Simulation summary

Sc4Zr3Ta4C8 (C2/m) / r2SCAN / crystallographic density D_x 7.39 g/cm³ / formation energy with respect to competing phases 106 meV per atom / cohesive energy 7.33 eV atom⁻¹ / total DOS at the Fermi energy 0.36 per eV per atom
Hf3VC4 (C2/m) / r2SCAN / crystallographic density D_x 11.36 g/cm³ / formation energy with respect to competing phases 108 meV per atom / cohesive energy 7.63 eV atom⁻¹ / total DOS at the Fermi energy 0.25 per eV per atom